Sb2Te3, recoiling Te atom, tetradymite structure, bonded to 3 Sb, 140-atom cell at 0 K, at r2SCAN+rVV10's lattice, kicked about 3° off [11-20], 42° from pointing at a bonded neighbour, on a line that passes 0.2 Å from the Te atom 4.3 Å ahead, one trajectory after a recoil of 8.29 eV / r2SCAN molecular dynamics / E_pot(t = 8.04 fs) − E_pot(perfect crystal): 0.16 eV / E_pot(t = 11.25 fs) − E_pot(perfect crystal): 0.31 eV / E_pot(t = 17.78 fs) − E_pot(perfect crystal): 0.81 eV / E_pot(t = 24.56 fs) − E_pot(perfect crystal): 1.53 eV / E_pot(t = 35.59 fs) − E_pot(perfect crystal): 2.61 eV / E_pot(t = 52.42 fs) − E_pot(perfect crystal): 2.96 eV
disilicon dinitride oxide (Si2N2O), nitrogen recoil atom, sinoite (c < b < a), bonded to 3 Si, 200-atom model, 0 K, kick ~3° from [100], 59° from aiming at a bonded neighbour, trajectory line 1.1 Å from the O atom 2.5 Å ahead, 18.8 eV knock-on, one trajectory / PBEsol on r2SCAN geometries (remark: not checked against measurements) / highest potential energy of any trajectory frame, referenced to the ideal crystal: 14.36 eV
boron nitride (BN) (F-43m, no. 216), boron recoil atom, one 117 eV recoil event along [0.27 -0.77 1] in a 184-atom cell at 0 K, 4-fold coordinated by N, launched 48° from the vector to a bonded neighbour, initial line of flight passing 0.6 Å from the B atom 2.5 Å ahead / r2SCAN molecular dynamics / E_pot(t = 1.98 fs) − E_pot(perfect crystal): 8.57 eV / E_pot(t = 2.99 fs) − E_pot(perfect crystal): 14.27 eV / E_pot(t = 4.57 fs) − E_pot(perfect crystal): 32.88 eV / E_pot(t = 6.99 fs) − E_pot(perfect crystal): 34.05 eV / E_pot(t = 10.09 fs) − E_pot(perfect crystal): 35.92 eV / E_pot(t = 15.13 fs) − E_pot(perfect crystal): 44.20 eV
tungsten(IV) sulfide (WS2), tungsten recoil atom, 2H, PKA with 6 S neighbours, 150 atoms, T = 0 K, r2SCAN+rVV10 lattice, direction [-1 0.5 0.5 0.29], 24° from the closest bond vector, passing 1.0 Å from the S atom 2.2 Å ahead, one run with E_PKA = 20.6 eV / r2SCAN molecular dynamics / E_pot(t = 92.96 fs) − E_pot(perfect crystal): 14.51 eV / E_pot(t = 141.52 fs) − E_pot(perfect crystal): 17.03 eV / E_pot(t = 210.48 fs) − E_pot(perfect crystal): 15.41 eV / E_pot(t = 313.69 fs) − E_pot(perfect crystal): 14.75 eV / E_pot(t = 472.55 fs) − E_pot(perfect crystal): 13.94 eV / E_pot(t = 706.11 fs) − E_pot(perfect crystal): 12.97 eV
GaSb (F-43m), recoiling Ga atom, bonded to 4 Sb, 144-atom cell at 0 K, kicked along [0.27 -0.77 1], 48° from pointing at a bonded neighbour, on a line that passes 1.1 Å from the Ga atom 4.2 Å ahead, one trajectory after a recoil of 7.57 eV / PBEsol on r2SCAN geometries (remark: not checked against measurements) / highest potential energy of any trajectory frame, referenced to the ideal crystal: 5.45 eV